Calculated properties

Formula; Symmetry; Functional; R at λ = 450 nm [%]; R at λ = 550 nm [%]; R at λ = 633 nm [%]; R at λ = 650 nm [%]
BaAuSn2; Cmcm, no. 63; r2SCAN; 49; 48; 47; 47
CoPdPt2; R-3m, no. 166; r2SCAN; 66; 67; 73; 74